compound & symmetry & method & electron-phonon contribution to the band gap temperature coefficient at room temperature (fixed lattice) [meV/K] & constant-volume zero-point band-gap renormalisation [meV] & constant-volume vibrational band-gap renormalisation at room temperature [meV] \\
\hline
monoclinic Li2SnO3 & C2/c & r2SCAN meta-GGA & -0.80 & -653 & -767 \\